* rhombohedral Hf3WAl8 (R3m), Sn_Al defect (site 2 of 4), 1 in 32: PBEsol DOS within ~0.4 eV of EF 0.506 states/eV per atom
* trigonal Sn2Si9C (P3m1), neutral V_Sn defect (next to 4 Si), 36-atom cell, from the pure elements: r²SCAN+SOC ΔEf 1.27 eV